## wurtzite GaN [P63mc], interstitial Mo, charge +3, spin 3/2, about Cs symmetry, nucleus: Ga with 4 N at 1.94 to 1.96 Å, 3.89 Å from the atom with the most spin
r²SCAN on HSE06 geometries results
quadrupole coupling eQVzz/h of ⁶⁹Ga: 10.4 MHz
net spin on the atom (in its Voronoi cell): 0.013 electrons